| Crystal | Space group | System | Functional | Remark | Defect formation energy [eV] |
|---|---|---|---|---|---|
| ordered AlTe0.25Se0.5S0.25 | P3m1 | neutral selenium monovacancy (site 1 of 2), relative to the pure elements, supercell of 32 atoms | PET-MAD-S 1.6+D3(BJ) (machine-learned potential) | - | 3.94 |
| ordered HfSnS1.5Se2.5 | Pm | neutral sulfur monovacancy (site 3 of 3), relative to the pure elements, supercell of 24 atoms | PBE+D3(BJ) | doubtful | 1.70 |
| GeSb2Se2Te2 | - | neutral germanium monovacancy in a sheet, relative to the pure elements, supercell of 28 atoms | rVV10 | - | 1.06 |
| Hf3S5Se | P3m1 | neutral selenium monovacancy, relative to the pure elements, supercell of 36 atoms | LDA | doubtful: it includes the strain energy of another functional's geometry | 3.70 |
| 2H-BaCoO3 | - | neutral barium monovacancy, relative to the pure elements, supercell of 30 atoms | PBEsol | - | 7.84 |
| B2 MgLu | - | neutral lutetium monovacancy, 32-site supercell, μ_Mg at the Mg-rich limit | LDA | - | 1.47 |
| NbSeTe | Cm | neutral tellurium-on-niobium antisite defect (next to 2 Se and 4 Te), relative to the pure elements, supercell of 27 atoms | PBE+D3(BJ) | - | 3.79 |
| ordered Ga0.75Al0.25P0.5As0.5 | R3m | neutral gallium-on-aluminum antisite defect, relative to the pure elements, supercell of 32 atoms | PBE | - | 0.29 |
| Ge2SbAlTe5 | P3m1 | neutral lithium interstitial, relative to the pure elements, supercell of 36 atoms | r²SCAN+rVV10 | doubtful: it includes the strain energy of another functional's geometry | -1.14 |
| ZnGeP2 | P-4m2 | neutral phosphorus-on-zinc antisite defect, relative to the pure elements, supercell of 32 atoms | PBE | doubtful: it includes the strain energy of another functional's geometry | 2.87 |
| ordered Sn0.125Ge0.125Si0.75O2 | C2 | neutral oxygen monovacancy (site 2 of 8), relative to the pure elements, supercell of 24 atoms | PBE | doubtful: it includes the strain energy of another functional's geometry | 4.94 |
| WCr2Si6 | C222 | neutral chromium-on-tungsten antisite defect, relative to the pure elements, supercell of 36 atoms | rVV10 | doubtful: it includes the strain energy of another functional's geometry | -0.57 |
| ordered Cd0.5Hg0.5Te | P3m1 | neutral cadmium monovacancy, relative to the pure elements, supercell of 36 atoms | PBEsol | - | 2.11 |
| CoTe2 | Pnnm | neutral H interstitial, 24-atom cell, Te-rich | PBE | doubtful: it includes the strain energy of another functional's geometry | 1.10 |
| inverse spinel MgGa2O4 | Imma | neutral gallium-on-magnesium antisite defect, relative to the pure elements, supercell of 28 atoms | PBEsol | - | 3.40 |
| NbMoAl10 | R-3 | neutral molybdenum monovacancy, relative to the pure elements, supercell of 48 atoms | r2SCAN | - | 3.24 |
| CuAu-ordered In0.5Ga0.5P | - | neutral phosphorus-on-indium antisite defect, relative to the pure elements, supercell of 32 atoms | revPBE | doubtful: it includes the strain energy of another functional's geometry | 1.98 |
| TiMoCo6 | P-6m2 | neutral titanium-on-cobalt antisite defect (site 2 of 2), relative to the pure elements, supercell of 24 atoms | SevenNet-l3i5 (machine-learned potential) | - | -0.17 |
| W2Se3Te | P3m1 | neutral Se-on-W antisite (next to 3 Se and 3 Te), 24-atom cell, from the pure elements | rev-vdW-DF2 | - | 3.11 |
| ordered InP0.4As0.4Sb0.2 | Cm | neutral indium monovacancy (site 5 of 5), relative to the pure elements, supercell of 30 atoms | LDA | - | 1.65 |
| ordered GaSe0.5S0.5 | - | neutral gallium-on-selenium antisite defect in a sheet, relative to the pure elements, supercell of 36 atoms | PBE | - | 3.19 |
| ordered MoS0.5Se1.5 | P3m1 | neutral selenium-on-molybdenum antisite defect (next to 6 Se), relative to the pure elements, supercell of 24 atoms | LDA | doubtful: it includes the strain energy of another functional's geometry | 5.08 |
| ZrTi3Si8 | Amm2 | neutral Ti vacancy (site 2 of 2), 36-atom cell, from the pure elements | rev-vdW-DF2 | doubtful: it includes the strain energy of another functional's geometry | 2.74 |
| ordered Hg0.2Zn0.8S0.6Se0.4 | Cm | neutral mercury-on-zinc antisite defect (site 4 of 4), relative to the pure elements, supercell of 30 atoms | r2SCAN | doubtful: it includes the strain energy of another functional's geometry | 1.73 |
| Sn3PtS7Se | R3m | neutral platinum-on-tin antisite defect, relative to the pure elements, supercell of 24 atoms | r2SCAN | - | 0.00 |
| SiGe | P1 | neutral Ge vacancy (site 6 of 6), 36-atom cell, Si-rich | PET-MAD-S 1.6 (machine-learned potential) | - | 3.33 |
| Y3ScIn4Al4N12 | P3m1 | neutral nitrogen monovacancy (site 1 of 6), relative to the pure elements, supercell of 24 atoms | PET-OMat-S (machine-learned potential) | - | 3.72 |
| Ta3Nb2VN6 | P3 | neutral niobium monovacancy (6-fold site), relative to the pure elements, supercell of 36 atoms | PBE | - | 4.34 |
| Cu3Al5 | Pmm2 | neutral aluminum monovacancy (site 2 of 4), 32-site supercell, μ_Cu at the Cu-rich limit | PBE | - | 0.24 |
| ordered Sr0.5Ca0.5ZrAl4 | Cm | neutral native aluminum interstitial, relative to the pure elements, supercell of 36 atoms | PET-OMAD-S (machine-learned potential) | - | 3.16 |
| ordered ZnS0.25Se0.25Te0.5 | Amm2 | neutral zinc monovacancy (next to 2 S and 2 Te), relative to the pure elements, supercell of 32 atoms | PBE | - | 2.28 |
| Sb3GaSe4Te2 | - | neutral antimony monovacancy (site 1 of 3) in a sheet, relative to the pure elements, supercell of 20 atoms | MACE-MPA-0 (machine-learned potential) | - | 1.48 |